Calculated properties

| formula | space group | method | result |
|---|---|---|---|
| Ti2NiPt | Pmmn, no. 59 | r2SCAN | shear modulus 48.6 GPa; Young's modulus 133 GPa; Poisson ratio 0.37; density 9.73 g/cm³; hydrostatic bulk modulus 171 GPa; universal anisotropy index 4.7 |
| Ag3Bi | P6_3/mmc, no. 194 | r2SCAN | interband ε2 (3 eV) 8.9; interband ε2 (5 eV) 4.5 |
| K3Pu3SnSe8 | R-3m, no. 166 | r2SCAN+rVV10 | volume 31.1 Å³ per atom |
| RbK2VSe4 | I-42m, no. 121 | r2SCAN+rVV10 | distance to the next valence band 0.03 eV |
| Th2Ni4ZnSi3 | P-4m2, no. 115 | r2SCAN | nearest neighbours (Ni–Si) 2.34 Å; nearest neighbours (Ni–Zn) 2.38 Å; nearest neighbours (Th–Ni) 3.09 Å |
| InV3O9 | C2/c, no. 15 | r2SCAN | gap slope with pressure -2.9 meV/GPa; calculated gap slope with log volume 0.09 eV; calculated least direct gap slope with log volume -0.59 eV; hydrostatic bulk modulus 31.3 GPa |
| C5H17N2NaO11P2 | P-1, no. 2 | HSE06 | calculated band gap 5.67 eV |
| AgCu2F5 | Cmcm | r2SCAN | electron mass (along c) 2.8 m_e; electron mass (along a) 3.5 m_e |